Simulation summary

GaAlAs2 (space group P-4m2) in which Si replaces 3.12% of the Ga atoms (3.4×10²⁰ cm⁻³) (neutral dopants arranged periodically in an ordered alloy, fixed undoped r2SCAN cell, without spin-orbit interaction) was studied in DFT-r2SCAN (remark: not checked against measurements), where its doping-induced valence band edge shift (aligned at the host cores) equals -0.024 eV, its Bloch character retained by the valence band edge equals 99 %, its proportion of the VBM wavefunction residing on Si equals 0.1 %, its ΔE_CBM (doped minus undoped, host cores aligned) equals -0.070 eV, its unfolded spectral weight of the conduction band minimum equals 95 % and its fraction of the conduction band edge state on silicon equals 3.9 %.
Within G0W0@ωB97X-D3(BJ)//ωB97X-D3(BJ), gaseous Ru(PhEt)(cod) (name: (1,5-cyclooctadiene)(ethylbenzene)ruthenium) (remark: not checked against measurements) is found to have a vertical ionization energy from occupied level 7 (counted from the HOMO, degenerate levels as one) of 10.6 eV, a vertical ionization energy from occupied level 8 (counted from the HOMO, degenerate levels as one) of 11.7 eV, a vertical ionization energy from occupied level 9 (counted from the HOMO, degenerate levels as one) of 11.7 eV, a vertical ionization energy from occupied level 10 (counted from the HOMO, degenerate levels as one) of 12.1 eV, a vertical ionization energy from occupied level 11 (counted from the HOMO, degenerate levels as one) of 12.7 eV and a vertical ionization energy from occupied level 12 (counted from the HOMO, degenerate levels as one) of 13.0 eV.
The reaction O-Co(C5H5)* + N2H4 → O-Co(NHNH2)* + CpH (co-reactant's ligand exchange; following O-H* + CoCp2 → O-Co(C5H5)* + CpH; the grafted Co is bonded to one O and one OH of the surface) on OH-terminated α-cristobalite SiO2(101), 4.9 single SiOH/nm² (1.63 nm² slab cell) was studied in HSE06-D3(BJ)//r2SCAN+rVV10 (remark: not checked against measurements; its electronic state is in doubt; other bonds change too; the reference surface isn't in its lowest form), where its reaction energy from separated reactants to separated products equals 0.09 eV and its energy cost of desorbing the gaseous product from the surface equals 0.12 eV.
Mg on C's site next to interstitial C in C [Fd-3m] (in its lowest form at each charge) was studied in DFT-r2SCAN, where its trace of the relaxation volume tensor for q = -1, EF at the VBM equals 19.7 Å³, its relaxation volume in charge state -1 with the Fermi level at the conduction band minimum equals 18.9 Å³, its lower bound over defect orientations of the formation energy change per unit tensile biaxial strain in the (001) plane, charge -1, Fermi level at VBM equals -1192 meV/%, its maximum dE_f/dε over defect orientations for biaxial tensile strain in the (001) plane, q = -1, EF at the VBM equals -590 meV/%, its strain derivative of the defect formation energy for uniaxial stress along [110] (tensile strain positive), charge state -1, EF at the VBM, minimum over defect orientations equals -646 meV/% and its strain coefficient of the formation energy (tension positive) for uniaxial loading along [110] with free lateral relaxation, most positive over orientations, charge -1, Fermi level at EV equals -231 meV/%.
Within DD-PBE0 on HSE06 geometries, As on Si's site next to B on C's site in 4H-SiC [P63mc] (4H polytype, charge +1, spin 1/2, on the quasi-cubic site of C and the quasi-cubic site of Si, about C1 symmetry, nucleus: As with 3 C at 1.93 Å and 1 B at 1.94 Å, part of the defect, 1.94 Å from the atom with the most spin) (remark: probably depends on the cell's size; the isotropic part lacks core polarization) is found to have a ⁷⁵As isotropic hyperfine coupling constant a_iso of -39.9 MHz and an axial component T of the As-75 hyperfine tensor (A∥ = a_iso + 2T) of -1.29 MHz.
Within DFT-HSE06, a V_O–F complex near the Si(001)/Si4O5N2 interface (4.7 angstroms inside the Si4O5N2 (amorphous) from interface 1) (remark: one site in one model; not checked against measurements) is found to have a fluorine binding energy relative to the interstitial 4.7 Å inside amorphous Si4O5N2, with the Fermi level at the middle of the Si band gap (positive if bound) of 2.28 eV.
An In atom (bonded to 5 O at 2.08 to 2.34 Å) in In-Ga-Zn oxide (amorphous, 1:4:1 metal atomic ratio) (quenched structure 4, no defects) was studied in r2SCAN with semicore states (remark: such values missed their lab check, which had only other elements; a learned potential made the glass), where its ¹¹⁵In NMR quadrupolar coupling parameter C_Q equals -298 MHz.
Within LAK with a full core hole on r2SCAN geometries, an O atom (neighbours Ga at 1.91 Å (which has 4 O), Ga at 1.97 Å (5 O), In at 2.23 Å (5 O), In at 2.26 Å (5 O); 2.9 Å from the defect) at an O vacancy (charge +2; the missing O was bonded to 2 In and 1 Ga; nearest metals Ga at 1.8 Å, In at 2.5 Å, In at 2.6 Å, In at 2.9 Å and In at 3.4 Å) in amorphous In-Ga oxide (In:Ga = 2:1) (1 eV broadening, energy scale calibrated to ZnO's measured peak) (remark: such values missed their lab check; a learned potential made the glass; includes a lasting rearrangement of the glass) is found to have a leading-edge position of the O K-edge XAS at σ_abs = 0.25 Mb of 532.18 eV, a spectral centroid Ec of the oxygen K-edge absorption in the range 528 to 548 eV of 538.88 eV, an E_peak (O K-edge XAS, peak 1 of 4) of 534.5 eV, an O K-edge XAS peak position (peak 2 of 4) of 538.8 eV, an E_peak (O K-edge absorption, peak 3 of 4) of 541.1 eV and a photon energy of the 4th of 4 absorption maxima at the oxygen K edge of 543.8 eV.
Within DD-RSH-CAM, Mg on the Ti site in rhombohedral BaTiO3 is found to have a (2−/0) level relative to the valence band maximum of 1.52 eV and a (2−/0) level's depth below the conduction band minimum of 3.67 eV.
An In atom (bonded to 6 O; to 5 O without the defect; 2.70 Å from the defect) at interstitial H (charge -1; as a hydroxyl; nearest metals In at 2.6 Å, Zn at 2.7 Å, In at 2.7 Å, Zn at 2.9 Å and Zn at 2.9 Å) in amorphous In-Zn mixed oxide with a molar In-to-Zn ratio of 1:3 was studied in DFT-r2SCAN (remark: such values missed their lab check, which had only other elements; a learned potential made the glass; it may ionize in a larger cell; metals trap two of the electrons, and in HSE06 such forms are almost never as stable as charge +1; includes a lasting rearrangement of the glass; the sign means little, as η is near 1), where its ¹¹⁵In NMR quadrupolar coupling parameter C_Q equals -178 MHz and its quadrupole asymmetry parameter η equals 0.90.
An ordered monolayer of the thiol C6HF5S (R-SH → RS* + ½ H2, R = pentafluorophenyl) on bare RuAl(110) (2.66 molecules per nm², 1 per cell) was studied in r2SCAN+rVV10 on rev-vdW-DF2 geometries (remark: not checked against measurements; r2SCAN+rVV10's magnetism here may be an artefact), where its substrate work function before coating equals 4.81 eV.
Within HSE06 on r2SCAN geometries, an In atom (bonded to 5 O; 3.29 Å from the defect) at an O vacancy (charge +2; the missing O was bonded to 4 In; nearest metals In at 2.2 Å, In at 2.4 Å, In at 2.7 Å, In at 2.7 Å and In at 3.3 Å) in amorphous In-Ga mixed oxide with a molar In-to-Ga ratio of 3:1 (remark: such values missed their lab check, which had only other elements; a learned potential made the glass; includes a lasting rearrangement of the glass) is found to have a ¹¹⁵In NMR quadrupolar coupling parameter C_Q of 155 MHz.
Within PBE0-D3(BJ)//ωB97X-D3(BJ), the gas-phase abstraction Sc(N(CH3)2)3 + H → Sc(CH3NCH2)(N(CH3)2)2 + H2 (remark: the same calculation in ωB97M-V missed its lab check on transition metals' reaction enthalpies) is found to have a ΔH_rxn at 298 K of -86.8 kJ mol⁻¹.
interstitial O in amorphous In-Zn oxide (In:Zn = 1:2) (at a site where it rests at charge 0 as a peroxide ion, with O bonded to Zn at 1.97 Å, Zn at 2.08 Å, and O bonded to In at 2.13 Å, In at 2.23 Å, Zn at 2.42 Å) was studied in DFT-HSE06 (remark: a learned potential made the glass; not checked against measurements, and a related check on crystals missed; a single hole may be bound too weakly; one site in one model; includes a lasting rearrangement of the glass), where its (2−/1−) level's depth below the conduction band minimum equals 0.93 eV and its (2−/1−) level relative to the valence band maximum equals 1.13 eV.
a ferroelectric Pca2_1 Hf0.5Zr0.5O2(001) film sandwiched between Ti-terminated TiN(111) electrodes under short-circuit conditions (8 cation planes thick, ordered alloy, rock-salt TiN strained to fit the film, abrupt single-domain model, polarization counted from cubic fluorite, polarized from bottom to top, with one added H atom in the bottom electrode, one per 79 Å², neutral cell, planes counted from the interface that the polarization points away from) was studied in r2SCAN+rVV10 (remark: not checked against measurements; the film became distorted at an interface), where its local cation–anion polar displacement normal to the interface at cation plane 2 equals 0.25 Å, its local cation–anion polar displacement normal to the interface at cation plane 3 equals 0.26 Å, its local cation–anion polar displacement normal to the interface at cation plane 4 equals 0.27 Å, its local cation–anion polar displacement normal to the interface at cation plane 5 equals 0.26 Å, its local cation–anion polar displacement normal to the interface at cation plane 6 equals 0.26 Å and its local cation–anion polar displacement normal to the interface at cation plane 7 equals 0.18 Å.
A N–Ge defect pair (N_O–Ge_Zr) in monoclinic ZrO2 (lowest-energy configuration for each charge state) was studied in DFT-HSE06 (remark: not checked against measurements), where its E_f(strained) − E_f(unstrained) for q = +3 at EF = E_VBM, hydrostatic ΔV/V0 = -1.5% equals 29 meV, its E_f(strained) − E_f(unstrained) for q = +3 at EF = E_VBM, hydrostatic ΔV/V0 = +1.5% equals -75 meV, its E_form(ε_biax = -2%) − E_form(ε_biax = 0), (001) plane, q = +3, EF = EV equals -60 meV, its E_form(ε_biax = +2%) − E_form(ε_biax = 0), (001) plane, q = +3, EF = EV equals -210 meV, its ΔE^f (q = +3, EF = Ev, σ ∥ [100], ε = -1%) equals 9 meV and its ΔE^f (q = +3, EF = Ev, σ ∥ [100], ε = +1%) equals -27 meV.
Within RPBE//r2SCAN+rVV10, the reaction Ga(CH3)3(g) + NH2* → NH(Ga(CH3)2)* + CH4(g) (exchange with a surface group; the two bonds swap partners) at a surface Al atom on AlN (10-10) surface, otherwise clean (next to an H-covered N atom, in-plane cell area 1.23 nm²) (remark: not checked against measurements; the reference surface relaxed to a lower form; the surface rearranged as it relaxed) is found to have an energy of adsorption before reaction, with negative values for bound states of -0.29 eV.
Within DFT-r2SCAN, Nb on the Al site in α-Al2O3 [R-3c, #167] (total magnetization (μB): 1 for q = +1, 2 for q = 0) (remark: from an extrapolated curve; such barriers missed their lab check, and real ones can be far lower) is found to have a classical barrier to hole trapping by the defect in charge state 0, from configuration-coordinate curves of 1.96 eV.
Within HSE06-D3//r2SCAN+rVV10, Pt(MeCp)Me3 adsorbed on GaN(0001), with NH2 on three in four of the top Ga atoms and NH3 on the rest (associative (non-dissociative) adsorption at 0.95 nm⁻²) (remark: not checked against measurements; the slab has an unscreened polarization field) is found to have an adsorption energy (negative if bound) of -0.67 eV.
An O atom (bonded to 1 Ga and 2 Zn; 2.94 Å from the defect) at an O vacancy holding two H (charge 0; as two H on metals; the missing O was bonded to 1 Ga and 3 Zn; nearest metals Ga at 1.6 Å, Zn at 2.1 Å, Zn at 2.2 Å, Zn at 3.0 Å and Zn at 3.5 Å) in amorphous Ga-Zn mixed oxide with a molar Ga-to-Zn ratio of 1:5 was studied in LAK on r2SCAN geometries (remark: such values missed their lab check; a learned potential made the glass; includes a lasting rearrangement of the glass), where its NQCC C_Q for ¹⁷O equals 3.68 MHz.
The recoil ejection of N from the surface of clean Mo(110) + 1.2 N/nm² (PKA: outermost N with 4 N–Mo bonds to the surface, E_PKA = 6.955 eV, direction: outward normal, cell: 0.84 nm², temperature: 0 K, one trajectory) was studied in r2SCAN molecular dynamics, where its E⊥(N) at t = 5.74 fs equals 5.19 eV, its E⊥(N) at t = 13.21 fs equals 2.28 eV, its E⊥(N) at t = 25.07 fs equals 0.93 eV, its E⊥(N) at t = 41.5 fs equals 0.50 eV and its E⊥(N) at t = 61.15 fs equals 0.34 eV.
Within DFT-r2SCAN, an O atom (bonded to 3 Ga; 2.46 Å from the defect) at interstitial H (charge -1; as a hydroxyl; nearest metals Ga at 2.3 Å, Ga at 2.4 Å, Ga at 2.6 Å, Ga at 3.0 Å and In at 3.3 Å) in amorphous In-Ga oxide (In:Ga = 1:2) (remark: not checked against measurements; a learned potential made the glass; metals trap two of the electrons, and in HSE06 such forms are almost never as stable as charge +1; without the cell's charged background, about 0.2 eV higher per unit of positive charge; with the core hole its sign may differ) is found to have an initial-state O 1s core-level shift (CLS) from the mean O binding energy in the defect-free film of 0.12 eV and an initial-state oxygen 1s core-electron binding energy minus that of the same atom without the defect of -0.08 eV.
SiH(CH3)3(a) → Si(CH3)3(a) + H(a) on the Ir(111) surface with a preadsorbed chlorine density of 7.8 atoms/nm² (simulation cell of 1.03 nm² in the surface plane) was studied in harmonic transition-state theory on optB88-vdW//rev-vdW-DF2 (remark: the same calculation in rev-vdW-DF2 missed its lab check on clean surfaces' barriers; the search may have missed a lower arrangement of the layer; any barrier to entering the layer is left out; may be too fast, as any rise to the separated fragments isn't counted), where its common logarithm of the reaction probability per surface collision from the gas phase at 300 °C, layer blocking not included equals -5.4.
Within DFT-r2SCAN, (010) cleavage of HfO2 [Pca21, #29] (polar orthorhombic structure, axes b < c < a) (remark: this method missed its lab check; leaves out plastic flow and lattice trapping) is found to have a Griffith fracture toughness K_Ic (min. over crack front orientations) of 1.13 MPa m^0.5 and a Griffith fracture toughness K_Ic (max. over crack front orientations) of 1.19 MPa m^0.5.